Computed values

Within ωB97M-V/SMD//B3LYP-D4, aqueous-phase oxidation of Si(OH)$_{3}$-H at the Si-H bond by the HO$_{2}$⁻ anion (1 M etchant, +3 explicit H2O, multi-step oxidation) (remark: this method missed its lab check; probably too high, as this functional overestimates saddles with a long O-O bond) is found to have an electronic energy of the second transition state relative to the separated reactants (H-O forms, Si-H breaks, O-O breaks and H transfer) of -6.2 kJ/mol.